According to optB88-vdW//rev-vdW-DF2, an adlayer of NH₂ on the Al-terminated (110) surface of D0₂₃-type ZrAl₃ (in-plane cell area 1.47 nm²) (remark: not checked against measurements; the surface itself rearranges) has an average formation energy per adsorbate with respect to NH₃ and H₂ gases, 10.2 adsorbates/nm² of -0.89 eV.
According to RPBE//rev-vdW-DF2, CH₂CHCH₂-covered Ir(100) (in-plane cell area 1.19 nm²) (remark: at best metastable in rev-vdW-DF2; a forced packing, past saturation) has an average formation energy per adsorbate with respect to CH₄ and H₂ gases, 5.9 adsorbates/nm² of 3.75 eV.
According to rev-vdW-DF2, F adatom overlayer on Al/Ru-terminated RuAl(110) (in-plane cell area 1.01 nm²) (remark: not checked against measurements; at best metastable in rev-vdW-DF2) has a ΔEf per adsorbate at 11.8 nm^-2 vs. F₂(g), mean of -3.50 eV.
According to r2SCAN+rVV10//rev-vdW-DF2, an adlayer of CN on Al/Cu-terminated η2-CuAl(001) (axes b < c < a) (in-plane cell area 1.23 nm²) (remark: not checked against measurements) has an average formation energy ΔE_form per adsorbed species at 0.8 adsorbates/nm², with gaseous CH₄, NH₃ and H₂ as references of 2.21 eV and an average formation energy ΔE_form per adsorbed species at 4.1 adsorbates/nm², with gaseous CH₄, NH₃ and H₂ as references of 2.35 eV.
At the r2SCAN+rVV10//rev-vdW-DF2 level, Al(CH₃)-covered Rh(100) (in-plane cell area 1.16 nm²) (remark: not checked against measurements; at best metastable in rev-vdW-DF2; a forced packing, past saturation) shows an average formation energy per adsorbate with respect to solid Al, CH₄ gas and H₂ gas, 11.2 adsorbates/nm² of -1.35 eV and an average formation energy per adsorbate with respect to solid Al, CH₄ gas and H₂ gas, 12.0 adsorbates/nm² of -1.04 eV.